Calculated properties

ωB97M-V//ωB97X-D3(BJ) run on gas-phase dissociation GaBr3(PMe3)⁺ → GaBr3 + PMe3⁺ (remark: not checked against measurements) finished: dissociation energy at 0 K = 0.32 eV
ωB97X-D3(BJ) run on reactant complex of the gas-phase abstraction Ru(C2H5)Cp(CO)2 + H → Ru(CH3CH)Cp(CO)2 + H2, spin-1/2 state finished: C-H distance (bond that the reaction breaks) = 1.10 Å, C-H Mayer bond order (bond that the reaction breaks) = 0.94, H-H distance (bond that the reaction forms) = 3.11 Å, H-H Mayer bond order (bond that the reaction forms) = 0.00